Calculated properties

According to r²SCAN+D3(BJ)-ATM, PdLa₂O₂ in I4/mmm has a formation enthalpy of -2.67 eV atom⁻¹.

At the r²SCAN level, Nb₃Sc₂C₄ in C2/m shows a formation enthalpy of -0.81 eV atom⁻¹.

At the r²SCAN level, a two-dimensional crystal of W₂NbS₃Te₃ in Cm (1 layer) (remark: doubtful: it includes the strain energy of another functional's geometry) shows a formation enthalpy of -0.59 eV atom⁻¹.

According to GGA-PBEsol, Sc₆GeTe₂S₃ in C2 has a formation enthalpy of -1.51 eV atom⁻¹.

According to BEEF-vdW, Mn2FePdNi2 in P4mm (remark: doubtful: it includes the strain energy of another functional's geometry) has a formation enthalpy of -0.06 eV atom⁻¹.

At the MS2 level, Be₄Cd₂Se₅S in P1 (remark: doubtful: it includes the strain energy of another functional's geometry) shows a formation enthalpy of -0.79 eV atom⁻¹.

According to PET-OMat-S (machine-learned potential), Nb4Co3Ni5 in Amm2 has a formation enthalpy of -0.16 eV atom⁻¹.

At the GGA-PBEsol level, GaZr₃N in Cmcm shows a formation enthalpy of -1.19 eV atom⁻¹.

According to r²SCAN, AlScMg₃SiO₈ in Cm has a formation enthalpy of -3.10 eV atom⁻¹.

According to r²SCAN-L, Ta₃Se₄ in P6₃/m (remark: doubtful: it includes the strain energy of another functional's geometry) has a formation enthalpy of -0.76 eV atom⁻¹.

According to SG4, Al₂GaIn₇P₆As₄ in C2 has a formation enthalpy of -0.20 eV atom⁻¹.

According to r²SCAN, CuBO₂ in I4̄2d has a formation enthalpy of -1.60 eV atom⁻¹.

According to GGA-PBEsol, Hf2S2TeSe in Imm2 has a formation enthalpy of -1.30 eV atom⁻¹.

At the HSE level, Sn₂Au₃Sb₂ in C2/m (remark: doubtful: it includes the strain energy of another functional's geometry) shows a formation enthalpy of -0.07 eV atom⁻¹.

At the r²SCAN level, Ni₆PtPd₃Co₆ in Fmm2 shows a formation enthalpy of -0.01 eV atom⁻¹.

According to WC, AgNa₂Cl₃ in I4/mmm (remark: doubtful: it includes the strain energy of another functional's geometry) has a formation enthalpy of -1.35 eV atom⁻¹.

At the GGA-PBEsol level, Ga₂In₂B₄As₅P₃ in P1 shows a formation enthalpy of -0.02 eV atom⁻¹.

At the r²SCAN+rVV10+SOC level, RhRuZrHf in F4̄3m (remark: doubtful: it includes the strain energy of another functional's geometry) shows a formation enthalpy of -0.80 eV atom⁻¹.

At the GGA-PBEsol level, Ni₄Ti₃HfSi₄ in P4̄3m shows a formation enthalpy of -0.82 eV atom⁻¹.

At the MACE-MPA-0 (machine-learned potential) level, Ag₁₂CuZn₂ in Immm shows a formation enthalpy of 0.00 eV atom⁻¹.

At the PET-OMat-S (machine-learned potential) level, CoZrScGe₂ in C2/m shows a formation enthalpy of -0.74 eV atom⁻¹.

According to rev-vdW-DF2, Ge₂TeSe₄S₂ in Cm has a formation enthalpy of -0.10 eV atom⁻¹.

At the GAM level, Ta3WMo2 in P4/mmm (remark: doubtful: it includes the strain energy of another functional's geometry) shows a formation enthalpy of -0.13 eV atom⁻¹.

At the HSE level, GaTaHfC in P3̄m1 (remark: doubtful: it includes the strain energy of another functional's geometry) shows a formation enthalpy of -0.75 eV atom⁻¹.